Q: What does DFT (r2SCAN) give for tetragonal Pb$_{2}$TlSm (P4/mmm, #123) (element: Pb)?
A: The average screening-induced shift of the lead 4f7/2 level is -0.05 eV.